MgCd [R-3m] by r2SCAN meta-GGA => enthalpy of formation -0.05 eV atom⁻¹ [experiment: MgCd (B19, Pmma): formation enthalpy -16.3 kJ/mol, or -0.0846 eV/atom]